Calculated properties

| formula | space group | case | measured | method | remark | result |
|---|---|---|---|---|---|---|
| C1 Ga1 N1 Sc3 | P3̄m1 | substitutional Cd on the Ga site, 1 in 6 | - | BEEF-vdW | doubtful: it includes the strain energy of another functional's geometry | substitution energy E_sub 0.49 eV |
| Al3 Cu2 Pt1 Ti4 | Amm2 | - | - | PET-OMat-S (machine-learned potential) | - | B0 128 GPa |
| SrPtIn | Pnma | (010) surface, 6.8 Å film | - | TM | doubtful: it includes the strain energy of another functional's geometry | surface energy 0.99 J m⁻² |
| O6 Pb1 Sr1 Ti2 | C2/m | - | Pb0.5Sr0.5TiO3 (alloy): optical gap 3.55 eV (film) | DFT-PBEsol | - | theoretical widest band gap in the vicinity of the Fermi level 2.583 eV; theoretical energy of the lowest unoccupied state relative to the highest occupied state 2.583 eV |
| Ni6In2C | Fm-3m | (111) surface, 8.6 Å film | - | DFT-HSE06 | - | theoretical Eg 0.00 eV |
| (001)-oriented O6 Rh2 W1 surface | P4₂/mnm | 4.5 Å film | - | DFT-r2SCAN | - | work function φ 4.85 eV |
| Ba3 Ga1 O5 | I4/mcm | substitutional N on the O site (14-fold site), 1 in 20 | - | DFT-PBEsol | - | density of electronic states g(E) within roughly 0.4 eV on either side of the Fermi level 0.896 states/eV per atom |
| ScZrN2 | P4/mmm | (110) surface, 11.3 Å film | - | r2SCAN+SOC | - | work function φ 2.00 eV |
| (111)-oriented Cl6 Rb2 Re1 surface | Fm3̄m | 23.0 Å film | - | HSEsol | not the ground state | VBM depth below vacuum 6.51 eV |
| As2 Ca1 Sr1 Zn1 | Cmc2₁ | - | - | DFT-HSE06 | - | theoretical minimum direct band gap 1.427 eV |
| Mg2ZnO3 | Cmc21 | (100) surface, 9.8 Å film | - | SevenNet-l3i5 (machine-learned potential) | - | surface energy 1.30 J m⁻² |
| (100)-oriented As1 Ca1 Ni2 Si1 surface | I4mm | 4.0 Å film | - | DFT-HSE06 | doubtful: it includes the strain energy of another functional's geometry | surface energy 1.13 J m⁻² |
| Nb4 Rh1 Ta3 | P4/mmm | - | - | DFT-PBEsol | - | density of electronic states g(E) within roughly 0.2 eV on either side of the Fermi level 0.950 states/eV per atom; polycrystalline shear modulus in the Voigt-Reuss-Hill approximation 50.30 GPa; Hill Young's modulus EH 139.6 GPa; C11 270.8 GPa; C12 186.6 GPa; C13 163.5 GPa |
| Ta3 W1 | R3̄m | neutral Ta-on-W antisite defect, 32-atom cell | - | SCAN+rVV10 | - | density of electronic states g(E) within roughly 0.4 eV on either side of the Fermi level 1.060 states/eV per atom |
| Al1 Co8 Nb2 Ni1 | P3m1 | - | - | DFT-r2SCAN | - | density of electronic states g(E) within roughly 0.4 eV on either side of the Fermi level 0.987 states/eV per atom; spin polarization near EF -43.65 %; max. atomic spin moment ms 1.900 μ_B |
| C4 Si2 Ta3 Ti3 | P3̄m1 | neutral vacant C site (site 2 of 2), 48-atom cell | - | DFT-PBEsol | - | density of electronic states g(E) within roughly 0.4 eV on either side of the Fermi level 0.368 states/eV per atom |
| (100)-oriented Al2 As1 Cu1 Se2 surface | I4̄m2 | 3.9 Å film | - | HSE12 | - | VBM depth below vacuum 5.62 eV |
| (100)-oriented Cd2 P2 Ra1 surface | I4/mmm | 8.5 Å film | - | PET-MAD-S 1.6 (machine-learned potential) | - | surface energy 0.74 J m⁻² |
| In5 Pd1 Zr1 | P4/mmm | substitutional Ni on the Pd site, 25% Ni | - | DFT-r2SCAN | - | unit-cell edge length a 4.583 Å; c 7.290 Å; doped-site bond distance d_avg, averaged over the 8 nearest neighbours 2.685 Å; relative change in volume per atom -1.305 % |
| (112̄0)-oriented Al1 As2 B3 P2 surface | P3m1 | 6.7 Å film | - | v2-sregTM | - | CBM depth below vacuum 4.33 eV |
| (101)-oriented Al1 Po2 Tl1 surface | I4/mcm | 10.7 Å film | - | DFT-r2SCAN | - | CBM depth below vacuum 3.61 eV |
| B1 Ga1 N1 P1 | C2/m | sheet, 5 layers | - | rVV10 | - | theoretical Eg 1.43 eV |
| Co1 Fe1 Ni2 | Pm | - | - | r2SCAN+rVV10 | - | density of electronic states g(E) within roughly 0.4 eV on either side of the Fermi level 0.809 states/eV per atom; spin polarization near EF -63.46 %; max. atomic spin moment ms 3.001 μ_B |
| In5Al2As7 | P1 | Cd substituting for Al (site 2 of 2), 1 in 4 | - | DFT-r2SCAN | - | unit-cell edge length a 4.245 Å; b-axis length 7.345 Å; c 12.78 Å; doped-site bond distance d_avg, averaged over the 4 nearest neighbours 2.625 Å; relative change in volume per atom 1.459 % |